Task: estimate the DD-RSH-CAM result for Co on Al's site in InAl3P4 (P-43m) (an ordered alloy).
Answer: d_min(Co–P), q = +1 2.43 Å, off-centre displacement of the Co atom at charge +1 0.00 Å, d_min(Co–P), q = 0 2.41 Å, off-centre displacement of the Co atom at charge 0 0.04 Å, d_min(Co–P), q = -1 2.43 Å and off-centre displacement of the Co atom at charge -1 0.00 Å

Q: What does HSE06 hybrid DFT give for interstitial Co in InAlP2 (P-4m2)?
A: The d_min(Co–P), q = +2 is 2.37 Å, the d_min(Co–P), q = +1 is 2.33 Å and the d_min(Co–P), q = 0 is 2.28 Å.